crystal & space group & system & functional & result \\
\hline
PZT 50/50 & P4/mmm & in the Ba$_{2}$ZrTiO$_{6}$ lattice & r2SCAN meta-GGA & ⟨d$_{NN}$⟩ 2.186 Å; mean distance between the lead site and the 12 closest atoms 2.901 Å \\
HfZrS$_{4}$ & - & two-dimensional structure, isotropic in-plane strain of +0.75% & DFT (PBEsol) & ⟨d$_{NN}$⟩ 2.542 Å; thickness between the outermost atoms 2.867 Å; shortest bond length from Zr to its first coordination sphere 2.553 Å; d$_{max}$ from Zr to its first coordination shell 2.557 Å \\
Fe$_{3}$CoTe$_{4}$ & P-4m2 & biaxially strained by +3% in the (001) plane, cell otherwise fixed & rev-vdW-DF2 & ⟨d$_{NN}$⟩ 2.539 Å; shortest bond length from Te to its first coordination sphere 2.479 Å; d$_{max}$ from Te to its first coordination shell 2.599 Å \\
NiSi2 & Fm-3m & -3% uniaxial strain along [110], other dimensions held & DFT (PBEsol) & ⟨d$_{NN}$⟩ 2.300 Å; shortest bond length from Si to its first coordination sphere 2.300 Å; d$_{max}$ from Si to its first coordination shell 2.322 Å \\
HgZnS$_{2}$ & R3m & biaxially strained by +3% in the (0001) plane, cell otherwise fixed & DFT (PBE) & ⟨d$_{NN}$⟩ 2.456 Å; shortest bond length from Zn to its first coordination sphere 2.366 Å; d$_{max}$ from Zn to its first coordination shell 2.494 Å \\
copper zinc silicon sulfide & I-4 & in the Cu$_{2}$ZnSiSe$_{4}$ lattice & DFT (PBEsol) & ⟨d$_{NN}$⟩ 2.311 Å; mean distance between the sulfur site and the 4 closest atoms 2.387 Å \\
cupric oxide & - & two-dimensional structure & DFT (PBEsol) & ⟨d$_{NN}$⟩ 1.923 Å; thickness between the outermost atoms 0.497 Å; cell length a 3.814 Å; mean distance between the copper site and the 4 closest atoms 1.923 Å \\
Hg2SeTe & P3m1 & on the lattice of Cd2SeTe & DFT (PBE) & ⟨d$_{NN}$⟩ 2.737 Å; mean distance between the mercury site and the 4 closest atoms 2.779 Å \\